Crystal & Case & Functional & Remark & Result \\
\hline
α-quartz silica & defect pair of an interstitial H atom and a Hf atom occupying a Si lattice site, charge +1, C1 symmetry, local vibrational mode: the only one found about its light atoms, mainly a stretch of O-H & r²SCAN & further local modes may be missing; rough, as the stretch pulls hard on its neighbours & harmonic frequency 3248 cm^-1; harmonic wavenumber with deuterium substituted for the hydrogen atom of the defect 2368 cm^-1; harmonic wavenumber after ¹⁶O → ¹⁸O isotopic substitution of one oxygen atom 0.99 Å from the defect's hydrogen 3237 cm^-1 \\
otherwise H-terminated Si(110) & band of the umbrella of CH3 bonded to Si (one mode per cell) at the reacting site before the step SiH2CH3* → SiH* + CH4(g) (at two bonded surface atoms (Si-SiH2CH3 and Si-H)), lateral cell size 1.3 nm² & r2SCAN+rVV10 & - & harmonic vibrational frequency 1261 cm^-1; harmonic wavenumber with deuterium substituted for hydrogen 987 cm^-1 \\